Computed values

| Crystal | Space group | Case | Functional | Result |
|---|---|---|---|---|
| Ta2NbWS6 | R3 | - | r²SCAN | V/N 18 Å3/atom |
| NbRhGe | F4̄3m, cubic | +0.5% strain applied along the [110] axis | HSE06 | theoretical minimum direct energy gap 1.706 eV |